Calculated properties

Compound; Space group; Functional; Result
Am1 Ce1 Po6; Amm2; r2SCAN+rVV10; DOS at EF with SOC 0.88 per eV per atom
Eu1 K2 Nb2 O7; I4/mmm; DFT (r2SCAN); magnetic moment per atom 0.00 μB/atom